Calculated properties

* amorphous SiO<sub>2</sub> film surface with an areal OH density of 4.1/nm², reaction O-[C3H9Si]* + Ru(acac)3 → O-Ru(acac)2* + [C3H9Si]acac (Ru(acac)3 = tris(acetylacetonato)ruthenium) at a full inhibitor layer of (dimethylamino)trimethylsilane (bound by SiMe3(NMe2) + H* → SiC3H9* + C2H7N; 2.8 per nm²), 1.45 nm² periodic slab, gas held at 10 Pa: transition-state theory on rev-vdW-DF2//r2SCAN+rVV10 (remark: not checked against measurements; crowded by its periodic images; from a constrained structure, not a true saddle; one patch of a glass that a learned potential made; the final products' energy is unknown; the slab has a lower form; with estimated vibrations) log10 of the site-normalised net rate (s⁻¹) at 150 °C, parallel reactions not considered -48.7, log10 of the site-normalised net rate (s⁻¹) at 250 °C, parallel reactions not considered -40.4, log10 of the site-normalised net rate (s⁻¹) at 350 °C, parallel reactions not considered -34.7